{"formula": "Bi2InO4F", "sg": "C2/m", "case": "+0.8% biaxial strain in the (001) plane", "xc": "PBEsol", "50th-percentile optical transition energy [eV]": 6.014, "energy difference ΔE with respect to the unstrained lattice [meV per atom]": 0.683, "average in-plane normal stress (+ tensile, − compressive) [GPa]": 1.435}